Calculated properties

| compound | symmetry | case | lab value | theory | remark | ΔE_f [eV per atom] |
|---|---|---|---|---|---|---|
| Nb4W3Mo2 | P-3m1 | - | - | DFT (r2SCAN) | - | -0.09 |
| Sc4RuAu2Ga | R-3m | - | - | hybrid DFT (HSE06) | - | -0.77 |
| orthorhombic ZnAl2O4 | Cmcm | - | ZnAl2O4 (cubic, Fd-3m): formation enthalpy -2067 kJ/mol | SevenNet-0 (machine-learned potential) | - | -2.49 |
| C2H14F4O5TeZr | P-1 | - | - | r²SCAN+D3(BJ) | doubtful: it includes the strain energy of another functional's geometry | -1.33 |
| RbGaAsH | P63mc | - | - | r²SCAN+D3(BJ) | doubtful: it includes the strain energy of another functional's geometry | -0.48 |
| monoclinic La3Al15Hf5O37 | Cc | - | - | DFT (r2SCAN) | doubtful: the cell isn't fully relaxed | -3.35 |
| hexagonal VGa2 | P6222 | - | - | DFT (r2SCAN) | - | -0.03 |
| monoclinic AgSi2As3 | Cc | - | - | DFT (r2SCAN) | - | -0.02 |
| hexagonal MnGa2Al6 | P-62m | - | - | hybrid DFT (HSE06) | - | 0.10 |
| monoclinic CdGePSb | Pc | P1 order with 50% unlike pairs | - | DFT-LDA | doubtful: it includes the strain energy of another functional's geometry | 0.06 |
| tetragonal Al2GeS | I-42d | - | - | DFT (PBEsol) | - | -0.39 |
| orthorhombic ZnHg2SSe2 | Cmc21 | - | - | DFT-LDA | doubtful: it includes the strain energy of another functional's geometry | -0.40 |